DFT results

- gaseous RhI(CO)2, name: dicarbonyliodorhodium: binary-encounter-Bethe (BEB) theory on Hartree-Fock orbitals with an ωB97M-V threshold (remark: not checked against measurements; Hartree-Fock's electronic state may differ from DFT's) peak total electron-impact ionization cross section 14.8 Å², electron energy at the peak of the ionization cross section 75 eV
- tBuOH adsorbed on Ir(111), with a quarter layer of O in fcc hollows (2×2), coverage 0.98 per nm², intact: r2SCAN+rVV10 deformation energy of the surface 0.09 eV, deformation energy of the adsorbate 0.08 eV, interaction energy of the deformed adsorbate and surface -1.37 eV, nonlocal dispersion term of the adsorption energy -0.49 eV
- gas-phase reaction Si(CH3)3(OCH3) + cyclo[NHSiH2NHSiH2] → Si(CH3)3(NHSiH2NHSiH2OCH3), second reactant: a molecular model of a silazane ring of two Si; surface modeled: silicon nitride: transition-state theory with Eckart tunneling on PW6B95-D3(BJ)//ωB97X-D3(BJ) (remark: not checked against measurements; a structure keeps a stray imaginary mode) log10 of the rate constant in cm³ molecule⁻¹ s⁻¹ (100 °C, high-pressure limit) -23.7, log10 of the rate constant in cm³ molecule⁻¹ s⁻¹ (200 °C, high-pressure limit) -22.3, log10 of the rate constant in cm³ molecule⁻¹ s⁻¹ (300 °C, high-pressure limit) -21.4, log10 of the rate constant in cm³ molecule⁻¹ s⁻¹ (400 °C, high-pressure limit) -20.7
- aqueous species Ni(H2NSO3)(H2O)5⁺, octahedral, triplet, ligand bound by 1 amide N; ligand, in any protonation state: sulfamate: ωB97M-V/SMD//B3LYP-D4 with no outer waters (remark: a structure keeps a stray imaginary mode) HOMO energy -10.586 eV, LUMO energy (may be a diffuse state) 0.442 eV, continuum solvation energy -467.0 kJ/mol, dipole moment (about the center of mass) 25.27 D